Computed values

YB in R-3m by r2SCAN+rVV10 → theoretical density 4.85 g/cm^3, E_hull (compound itself excluded from the hull) 60 meV atom⁻¹, cohesive energy (E_coh) 5.75 eV atom⁻¹
CuRu2Cl6 in Cm by r2SCAN → theoretical density 4.32 g/cm^3, E_hull (compound itself excluded from the hull) 30 meV atom⁻¹, cohesive energy (E_coh) 3.38 eV atom⁻¹
Os3Si4P3 in Im-3m by r2SCAN → theoretical density 8.78 g/cm^3, cohesive energy (E_coh) 5.65 eV atom⁻¹
Zr2CO in R-3m by r2SCAN → theoretical density 6.90 g/cm^3, E_hull (compound itself excluded from the hull) 27 meV atom⁻¹, cohesive energy (E_coh) 7.43 eV atom⁻¹, total density of states (TDOS) at E_F 0.26 per eV per atom
W2Ir2C in P63/mmc by r2SCAN → theoretical density 19.35 g/cm^3, E_hull (compound itself excluded from the hull) 137 meV atom⁻¹, cohesive energy (E_coh) 7.71 eV atom⁻¹, total density of states (TDOS) at E_F 0.43 per eV per atom
Er3WN3 in P4/nmm by r2SCAN → theoretical density 12.06 g/cm^3, E_hull (compound itself excluded from the hull) 72 meV atom⁻¹, total density of states (TDOS) at E_F 0.15 per eV per atom
Pr7In3O2 in Cmmm by r2SCAN → theoretical density 7.20 g/cm^3, E_hull (compound itself excluded from the hull) 33 meV atom⁻¹, total density of states (TDOS) at E_F 0.50 per eV per atom
LaAg3O6 in P21/m by r2SCAN → theoretical density 6.77 g/cm^3, E_hull (compound itself excluded from the hull) 37 meV atom⁻¹, cohesive energy (E_coh) 4.00 eV atom⁻¹
Bi3PtGe2O11 in Pc by r2SCAN → theoretical density 9.55 g/cm^3, E_hull (compound itself excluded from the hull) 25 meV atom⁻¹, cohesive energy (E_coh) 4.36 eV atom⁻¹, total density of states (TDOS) at E_F 0.23 per eV per atom
Ba3SrHf4O12 in Im-3m by r2SCAN → theoretical density 8.10 g/cm^3, E_hull (compound itself excluded from the hull) 11 meV atom⁻¹, cohesive energy (E_coh) 7.03 eV atom⁻¹
TaIr5Ga2 in I4/mmm by r2SCAN → theoretical density 18.50 g/cm^3, cohesive energy (E_coh) 6.69 eV atom⁻¹, total density of states (TDOS) at E_F 0.665 per eV per atom
chalcopyrite copper aluminum sulfide by r2SCAN → theoretical density 3.50 g/cm^3, E_hull (compound itself excluded from the hull) -64 meV atom⁻¹, cohesive energy (E_coh) 4.32 eV atom⁻¹; vs observed: density 3.47 g/cm³ (chalcopyrite)
ZrTaN in P3m1 by r2SCAN → theoretical density 10.81 g/cm^3, E_hull (compound itself excluded from the hull) 142 meV atom⁻¹, cohesive energy (E_coh) 7.28 eV atom⁻¹, total density of states (TDOS) at E_F 0.22 per eV per atom
NaNbO3 in P-1 by PBEsol → theoretical density 3.97 g/cm^3, E_hull (compound itself excluded from the hull) 53 meV atom⁻¹; vs observed: NaNbO3 (orthorhombic, Pbcm): density 4.55 g/cm³
V2W3Sn in I4/mmm by r2SCAN → theoretical density 13.02 g/cm^3, cohesive energy (E_coh) 6.13 eV atom⁻¹, total density of states (TDOS) at E_F 0.45 per eV per atom
HfZr3Si5Se in Cmcm by r2SCAN → theoretical density 6.36 g/cm^3, cohesive energy (E_coh) 5.85 eV atom⁻¹, total density of states (TDOS) at E_F 0.279 per eV per atom
Mg15BeGe16Sb31P in P1 by HSEsol → theoretical density 4.64 g/cm^3
K2Sc9Te10 in P-3m1 by r2SCAN+rVV10 → theoretical density 4.97 g/cm^3, E_hull (compound itself excluded from the hull) 56 meV atom⁻¹, cohesive energy (E_coh) 4.38 eV atom⁻¹, total density of states (TDOS) at E_F 0.40 per eV per atom
KCu15Zn8Sn8S32 in P-4 by r2SCANh → theoretical density 4.46 g/cm^3, E_hull (compound itself excluded from the hull) 29 meV atom⁻¹
Ag7PdF4 in P3m1 by r2SCAN → theoretical density 8.87 g/cm^3, E_hull (compound itself excluded from the hull) 27 meV atom⁻¹, cohesive energy (E_coh) 3.10 eV atom⁻¹, total density of states (TDOS) at E_F 0.17 per eV per atom
HfZrSiS2 in P4/nmm by r2SCAN → theoretical density 6.92 g/cm^3, E_hull (compound itself excluded from the hull) 70 meV atom⁻¹, cohesive energy (E_coh) 5.97 eV atom⁻¹, total density of states (TDOS) at E_F 0.46 per eV per atom
Al7Cr3Te14 in R-3 by r2SCAN+rVV10 → theoretical density 4.91 g/cm^3, E_hull (compound itself excluded from the hull) 35 meV atom⁻¹, cohesive energy (E_coh) 3.49 eV atom⁻¹, total density of states (TDOS) at E_F 0.26 per eV per atom
ZrO2 in P21/m by r2SCAN → theoretical density 5.41 g/cm^3, E_hull (compound itself excluded from the hull) 66 meV atom⁻¹, cohesive energy (E_coh) 7.47 eV atom⁻¹; vs observed: ZrO2 (P21/c): cohesive energy 7.59 eV per atom (atomization enthalpy at 298 K, from measured heats, thermochemical cycle); ZrO2 (baddeleyite, P21/c): density 5.7 g/cm³ (specific gravity)
ScVRu2 in P4/mmm by r2SCAN → theoretical density 8.45 g/cm^3, E_hull (compound itself excluded from the hull) 47 meV atom⁻¹, cohesive energy (E_coh) 5.80 eV atom⁻¹, total density of states (TDOS) at E_F 0.42 per eV per atom
Ni2SiTe in R3m by r2SCAN → theoretical density 6.95 g/cm^3, E_hull (compound itself excluded from the hull) 96 meV atom⁻¹, cohesive energy (E_coh) 4.37 eV atom⁻¹, total density of states (TDOS) at E_F 0.46 per eV per atom
CsCu5AuP2 in P4/mmm by r2SCAN → theoretical density 7.15 g/cm^3, E_hull (compound itself excluded from the hull) 84 meV atom⁻¹, cohesive energy (E_coh) 3.53 eV atom⁻¹, total density of states (TDOS) at E_F 0.37 per eV per atom
Ir2As3Te in P21 by r2SCAN → theoretical density 10.84 g/cm^3, E_hull (compound itself excluded from the hull) 113 meV atom⁻¹, cohesive energy (E_coh) 4.60 eV atom⁻¹, total density of states (TDOS) at E_F 0.45 per eV per atom
CuRhP2O7 in P21 by r2SCAN+rVV10 → theoretical density 4.46 g/cm^3, E_hull (compound itself excluded from the hull) 66 meV atom⁻¹, cohesive energy (E_coh) 5.10 eV atom⁻¹
Na2TiMoO6 in C2 by r2SCAN → theoretical density 3.76 g/cm^3, E_hull (compound itself excluded from the hull) 103 meV atom⁻¹, cohesive energy (E_coh) 5.41 eV atom⁻¹
W3TeSe5 in Cmc21 by r2SCAN+rVV10 → theoretical density 9.18 g/cm^3, E_hull (compound itself excluded from the hull) 15 meV atom⁻¹, cohesive energy (E_coh) 5.09 eV atom⁻¹
AgRu2S2Cl in I4/mmm by r2SCAN → theoretical density 5.77 g/cm^3, cohesive energy (E_coh) 4.28 eV atom⁻¹, total density of states (TDOS) at E_F 0.18 per eV per atom
NdPmF6 in P321 by r2SCAN → theoretical density 6.61 g/cm^3, E_hull (compound itself excluded from the hull) 2 meV atom⁻¹